* HfO₂ (Pca2₁, no. 29), Si–Y defect pair (Si_Hf–Y_Hf), charge 0, spin 1/2, about C1 symmetry, nucleus: O with 1 Si at 1.71 Å and 3 Hf at 2.28 to 2.72 Å, 2.53 Å from the atom with the most spin: DD-PBE0 on HSE06 geometries (remark: a lower, rearranged state exists; the electron may be partly the host's own) isotropic ¹⁷O hyperfine coupling a -5.77 MHz, axial ¹⁷O hyperfine coupling b (A∥ = a + 2b) -5.08 MHz, quadrupole coupling eQVzz/h of ¹⁷O -4.45 MHz, net spin on the atom (in its Voronoi cell) 0.027 electrons
* beta-Ga₂O₃ (C2/m, no. 12), Ir atom occupying a Ga lattice site, charge +2, spin 1, on the Ga site with 6 O at a mean 2.00 Å, about Cs symmetry, nucleus: O with 2 Ga at 1.90 to 2.03 Å and 1 Ir at 1.94 Å, 1.94 Å from the atom with the most spin, mean of 2 alike: hybrid DFT (HSE06) isotropic ¹⁷O hyperfine coupling a -9.96 MHz, axial ¹⁷O hyperfine coupling b (A∥ = a + 2b) -14.0 MHz, quadrupole coupling eQVzz/h of ¹⁷O -4.90 MHz, field-gradient asymmetry η 0.57, net spin on the atom (in its Voronoi cell) 0.160 electrons, net s spin on the atom (in its PAW sphere) 0.003 electrons
* corundum (Al₂O₃), Hf–Si defect pair (Hf_Al–Si_Al), charge -1, spin 1/2, about C3 symmetry, nucleus: O with 4 Al at 1.83 to 1.99 Å, 4.14 Å from the atom with the most spin, mean of 3 alike: PBEsol on HSE06 geometries (remark: this charge is never the stable one) isotropic ¹⁷O hyperfine coupling a -8.82 MHz, axial ¹⁷O hyperfine coupling b (A∥ = a + 2b) -0.47 MHz, quadrupole coupling eQVzz/h of ¹⁷O 2.00 MHz, net spin on the atom (in its Voronoi cell) 0.004 electrons
* monoclinic ZrO₂ (P2₁/c, no. 14), Ga atom occupying a Zr lattice site, charge +2, spin 3/2, about C1 symmetry, nucleus: O with 1 Ga at 2.17 Å and 2 Zr at 2.29 to 2.36 Å, with the most spin: PBEsol on HSE06 geometries (remark: a lower, rearranged state exists) isotropic ¹⁷O hyperfine coupling a -8.52 MHz, axial ¹⁷O hyperfine coupling b (A∥ = a + 2b) -26.9 MHz, quadrupole coupling eQVzz/h of ¹⁷O -7.39 MHz, net spin on the atom (in its Voronoi cell) 0.717 electrons
* MgO (Fm-3m), B on Mg's site next to interstitial H, charge +1, spin 1/2, about Cs symmetry, nucleus: O with 1 B at 1.47 Å and 4 Mg at 2.12 to 2.24 Å, 1.47 Å from the atom with the most spin: hybrid DFT (HSE06) (remark: this charge is never the stable one) isotropic ¹⁷O hyperfine coupling a -18.1 MHz, axial ¹⁷O hyperfine coupling b (A∥ = a + 2b) -5.28 MHz, quadrupole coupling eQVzz/h of ¹⁷O -4.39 MHz, field-gradient asymmetry η 0.19, net spin on the atom (in its Voronoi cell) 0.029 electrons, net s spin on the atom (in its PAW sphere) 0.002 electrons
* low quartz (SiO₂), Ga–Cu defect pair (Ga_Si–Cuᵢ), charge -1, spin 1/2, about C1 symmetry, nucleus: O with 2 Si at 1.60 to 1.64 Å, 3.24 Å from the atom with the most spin: hybrid DFT (HSE06) (remark: this charge is never the stable one) isotropic ¹⁷O hyperfine coupling a -26.3 MHz, axial ¹⁷O hyperfine coupling b (A∥ = a + 2b) -5.11 MHz, quadrupole coupling eQVzz/h of ¹⁷O -5.23 MHz, field-gradient asymmetry η 0.40, net spin on the atom (in its Voronoi cell) 0.037 electrons, net s spin on the atom (in its PAW sphere) 0.003 electrons
* HfZrO₄ (Pc, no. 7), F–Ga defect pair (F_O–Ga_Hf), polar orthorhombic phase, Hf and Zr in alternate (001) planes, charge +1, spin 1/2, on the O site with 2 Hf and 1 Zr at a mean 2.11 Å, about C1 symmetry, nucleus: O with 2 Hf at 2.01 to 2.21 Å and 1 Zr at 2.16 Å, 2.68 Å from the atom with the most spin: DD-PBE0 on HSE06 geometries (remark: a lower, rearranged state exists) isotropic ¹⁷O hyperfine coupling a -7.38 MHz, axial ¹⁷O hyperfine coupling b (A∥ = a + 2b) -9.17 MHz, quadrupole coupling eQVzz/h of ¹⁷O 1.78 MHz, net spin on the atom (in its Voronoi cell) 0.051 electrons
* anatase TiO₂ (I4₁/amd, no. 141), Mn atom occupying a Ti lattice site, charge -2, spin 5/2, about D2d symmetry, nucleus: O with 2 Ti at 1.83 to 1.91 Å and 1 Mn at 2.05 Å, 2.05 Å from the atom with the most spin, mean of 4 alike: DD-PBE0 on HSE06 geometries isotropic ¹⁷O hyperfine coupling a -9.02 MHz, axial ¹⁷O hyperfine coupling b (A∥ = a + 2b) -0.71 MHz, quadrupole coupling eQVzz/h of ¹⁷O -0.76 MHz, net spin on the atom (in its Voronoi cell) 0.038 electrons